DFT results

## amorphous HfO<sub>2</sub> with 6.7 OH/nm², reaction O-H* + SiH3Me → O-SiH2Me* + H2 (SiH3Me = methylsilane), 1.19 nm² cell, gas at 10 Pa
transition-state theory on rev-vdW-DF2//r2SCAN+rVV10 results
remark: this method missed its lab check on sticking probabilities; one patch of a glass that a learned potential made; other bonds change too
log10 of the net turnover frequency in s⁻¹ at 150 °C, neglecting competing reactions: -1.7
log10 of the net turnover frequency in s⁻¹ at 250 °C, neglecting competing reactions: -1.5
log10 of the net turnover frequency in s⁻¹ at 350 °C, neglecting competing reactions: -1.3
log10 of the net turnover frequency in s⁻¹ at 450 °C, neglecting competing reactions: -1.1

## clean TiN(100), reaction Mo(NMe2)4 → Mo(NMe2)3* + NMe2* (Mo(NMe2)4 = tetrakis(dimethylamido)molybdenum), 1.16 nm² cell, gas at 10 Pa
transition-state theory on r2SCAN+rVV10 results
remark: this method missed its lab check on sticking probabilities; a higher saddle may lie on the way; a structure isn't fully relaxed; crowded by its periodic images; the path was followed in a higher electronic state; the product can fall back, so it assumes a further step that takes 1 s; with estimated vibrations
log10 of the net turnover frequency in s⁻¹ at 150 °C, neglecting competing reactions: -2.2
log10 of the net turnover frequency in s⁻¹ at 250 °C, neglecting competing reactions: -2.1
log10 of the net turnover frequency in s⁻¹ at 350 °C, neglecting competing reactions: -1.9
log10 of the net turnover frequency in s⁻¹ at 450 °C, neglecting competing reactions: -1.8

## bare W(110) slab, reaction Mo(NMe2)4 → C8H23MoN4* + H* (by C-H scission; Mo(NMe2)4 = tetrakis(dimethylamido)molybdenum) at a full inhibitor layer of acetic acid (bound by AcOH → C2H3O2* + ½ H2; 7.4 per nm²), 1.48 nm² cell, gas at 10 Pa
transition-state theory on optB88-vdW//r2SCAN+rVV10 results
remark: not checked against measurements; from a constrained structure, not a true saddle; the final products' energy is unknown; the inhibitors move aside, over an unknown barrier; with estimated vibrations
log10 of the net turnover frequency in s⁻¹ at 150 °C, neglecting competing reactions: -56.7
log10 of the net turnover frequency in s⁻¹ at 250 °C, neglecting competing reactions: -47.1
log10 of the net turnover frequency in s⁻¹ at 350 °C, neglecting competing reactions: -40.5

## amorphous Al<sub>2</sub>O<sub>3</sub> with 7.2 OH/nm², reaction O-H* + Si2H6 → O-SiH3* + SiH4, 1.11 nm² cell, gas at 10 Pa
transition-state theory on optB88-vdW//r2SCAN+rVV10 results
remark: r2SCAN+rVV10 missed its lab check on sticking probabilities; includes a surface proton's move; one patch of a glass that a learned potential made; other bonds change too; the slab has a lower form
log10 of the net turnover frequency in s⁻¹ at 150 °C, neglecting competing reactions: -4.5
log10 of the net turnover frequency in s⁻¹ at 250 °C, neglecting competing reactions: -3.6
log10 of the net turnover frequency in s⁻¹ at 350 °C, neglecting competing reactions: -3.1
log10 of the net turnover frequency in s⁻¹ at 450 °C, neglecting competing reactions: -2.6

## amorphous Ta<sub>2</sub>O<sub>5</sub> with 4.7 OH/nm², reaction AcOH* → AcOH at a full inhibitor layer of acetic acid (bound by AcOH + OH* → C2H3O2* + H2O; 3.9 per nm²), 1.27 nm² cell
transition-state theory on rev-vdW-DF2//r2SCAN+rVV10 results
remark: r2SCAN+rVV10 missed its lab check on layers' densities and losses; an unconfirmed saddle; one patch of a glass that a learned potential made; the loss may only thin the layer; the saddle may be that of another motion; the slab has a lower form; with estimated vibrations
log10 of the net turnover frequency in s⁻¹ at 150 °C, neglecting competing reactions: 2.3
log10 of the net turnover frequency in s⁻¹ at 250 °C, neglecting competing reactions: 4.4
log10 of the net turnover frequency in s⁻¹ at 350 °C, neglecting competing reactions: 5.9
log10 of the net turnover frequency in s⁻¹ at 450 °C, neglecting competing reactions: 7.0

## amorphous SiO<sub>2</sub> with 4.1 OH/nm², reaction O-[C3H9Si]* + Hf(MeCp)2Me(OMe) → O-Hf(MeCp)2(OMe)* + [C3H9Si]Me (Hf(MeCp)2Me(OMe) = methoxo(methyl)bis(methylcyclopentadienyl)hafnium) at a full inhibitor layer of (dimethylamino)trimethylsilane (bound by SiMe3(NMe2) + H* → SiC3H9* + C2H7N; 2.8 per nm²), less one molecule per cell,, 1.45 nm² cell, gas at 10 Pa
transition-state theory on r2SCAN+rVV10 results
remark: not checked against measurements; a spectator ligand has slipped on or left its metal; an unconfirmed saddle; one patch of a glass that a learned potential made; the separated products may be too high; the slab has a lower form; with estimated vibrations
log10 of the net turnover frequency in s⁻¹ at 150 °C, neglecting competing reactions: -21.4
log10 of the net turnover frequency in s⁻¹ at 250 °C, neglecting competing reactions: -18.1
log10 of the net turnover frequency in s⁻¹ at 350 °C, neglecting competing reactions: -15.9

## bare Ru(0001), reaction RuO4 → RuO3* + O* at a full inhibitor layer of aniline (bound by aniline → C6H6N* + ½ H2; 1.9 per nm²), 1.57 nm² cell, gas at 10 Pa
transition-state theory on r2SCAN+rVV10 results
remark: not checked against measurements; an upper limit; with estimated vibrations
log10 of the net turnover frequency in s⁻¹ at 150 °C, neglecting competing reactions: 4.3
log10 of the net turnover frequency in s⁻¹ at 250 °C, neglecting competing reactions: 4.3
log10 of the net turnover frequency in s⁻¹ at 350 °C, neglecting competing reactions: 4.2

## bare Cu(111) slab, reaction SiH3(NiPr2) → C6H16NSi* + H* (by C-H scission; SiH3(NiPr2) = (diisopropylamino)silane) at a full inhibitor layer of aniline (bound by aniline → C6H6N* + ½ H2; 5.4 per nm²), less one molecule per cell,, 1.48 nm² cell, gas at 10 Pa
transition-state theory on optB88-vdW//r2SCAN+rVV10 results
remark: not checked against measurements; assumes that the H is carried off; with estimated vibrations
log10 of the net turnover frequency in s⁻¹ at 150 °C, neglecting competing reactions: -27.5
log10 of the net turnover frequency in s⁻¹ at 250 °C, neglecting competing reactions: -22.5
log10 of the net turnover frequency in s⁻¹ at 350 °C, neglecting competing reactions: -19.0

## OH-covered Cu<sub>2</sub>O(100) (5.6 bridging OH per nm²), a model for native Cu oxide, reaction [C4H9S]* + MoCl5 → Cl* + [C4H9S]MoCl4 at a full inhibitor layer of butanethiol (bound by BuSH + OH* → C4H9S* + H2O; 5.6 per nm²), less one molecule per cell,, 1.43 nm² cell, gas at 10 Pa
transition-state theory on HSE06-D3(BJ)//r2SCAN+rVV10 results
remark: not checked against measurements; from a constrained structure, not a true saddle; its electronic state is in doubt; the products lie above the transition state; with estimated vibrations
log10 of the net turnover frequency in s⁻¹ at 250 °C, neglecting competing reactions: -0.4
log10 of the net turnover frequency in s⁻¹ at 400 °C, neglecting competing reactions: 0.5
log10 of the net turnover frequency in s⁻¹ at 550 °C, neglecting competing reactions: 0.2

## bare TiSi<sub>2</sub> (C54) (001), reaction Hf(NMe2)4 → Hf(NMe2)3* + NMe2* (Hf(NMe2)4 = tetrakis(dimethylamido)hafnium) at a full inhibitor layer of acetic acid (bound by AcOH → C2H3O2* + H*; 3.2 per nm²), less one molecule per cell,, 1.57 nm² cell, gas at 10 Pa
transition-state theory on optB88-vdW//r2SCAN+rVV10 results
remark: not checked against measurements; no saddle was found; other bonds change too; the product can fall back, so it assumes a further step that takes 1 s; the products lie above the transition state; the slab has a lower form; with estimated vibrations
log10 of the net turnover frequency in s⁻¹ at 150 °C, neglecting competing reactions: -19.3
log10 of the net turnover frequency in s⁻¹ at 250 °C, neglecting competing reactions: -18.7
log10 of the net turnover frequency in s⁻¹ at 350 °C, neglecting competing reactions: -18.7

## H-terminated Si<sub>0.5</sub>Ge<sub>0.5</sub>(100)-(2×1) (one H per dimer atom), reaction Si2H6 → SiH2(SiH3)* + H* (opening one of the surface's Si-Ge bonds), 1.22 nm² cell, gas at 10 Pa
transition-state theory on r2SCAN+rVV10 results
remark: this method missed its lab check on sticking probabilities; one random arrangement of the alloy; with estimated vibrations
log10 of the net turnover frequency in s⁻¹ at 150 °C, neglecting competing reactions: -19.3
log10 of the net turnover frequency in s⁻¹ at 250 °C, neglecting competing reactions: -15.3
log10 of the net turnover frequency in s⁻¹ at 350 °C, neglecting competing reactions: -12.6
log10 of the net turnover frequency in s⁻¹ at 450 °C, neglecting competing reactions: -10.6

## bare Mo(110) slab, reaction [C4H9S]* + GaCl3 → Cl* + [C4H9S]GaCl2* at a full inhibitor layer of butanethiol (bound by BuSH → C4H9S* + ½ H2; 5.9 per nm²), 1.54 nm² cell, gas at 10 Pa
transition-state theory on optB88-vdW//r2SCAN+rVV10 results
remark: not checked against measurements; from a constrained structure, not a true saddle; the top may be a constrained point on the way into the layer; with estimated vibrations
log10 of the net turnover frequency in s⁻¹ at 150 °C, neglecting competing reactions: -17.1
log10 of the net turnover frequency in s⁻¹ at 250 °C, neglecting competing reactions: -13.9
log10 of the net turnover frequency in s⁻¹ at 350 °C, neglecting competing reactions: -11.6